## HfCu4Zn4 (I4/mmm), (100) surface, 8.4 Å film
HSE06 results
remark: doubtful
density of states within about 0.2 eV of the Fermi level: 0.208 states/eV per atom

## Pt2CuZn (R-3m), (11-20) surface, 4.1 Å film
optB88-vdW results
density of states within about 0.2 eV of the Fermi level: 0.929 states/eV per atom

## C$_{3}$HfNb$_{2}$ (P-3m1, No. 164), (10-10) surface plane, 5.5 Å thick film
LDA results
density of states within about 0.2 eV of the Fermi level: 0.665 states/eV per atom

## C$_{3}$Cr$_{2}$NTi$_{2}$ (R-3m, No. 166), (11-20) surface plane, 5.9 Å thick film
r2SCAN+rVV10 results
density of states within about 0.2 eV of the Fermi level: 0.525 states/eV per atom

## Ag$_{3}$Co$_{2}$Cu (P3m1, No. 156), (11-20) surface plane, 5.4 Å thick film
HSE06 results
density of states within about 0.2 eV of the Fermi level: 0.260 states/eV per atom
spin polarisation near the Fermi level: -11.68 %
largest spin moment on one atom: 2.059 μB

## fluorite-type PtSn$_{2}$ (Fm-3m, No. 225), (110) surface plane, 11.4 Å thick film
WC results
density of states within about 0.2 eV of the Fermi level: 0.445 states/eV per atom

## AuIn$_{2}$SbSn$_{2}$ (R-3m, No. 166), (11-20) surface plane, 10.7 Å thick film
PBEsol results
remark: doubtful
density of states within about 0.2 eV of the Fermi level: 0.534 states/eV per atom

## YPd2Sb, (11-20) film, about 11 Å thick (on the ordered crystal's own axes), with Ag for the outermost Pd
SG4 results
density of states within about 0.2 eV of the Fermi level: 0.500 states/eV per atom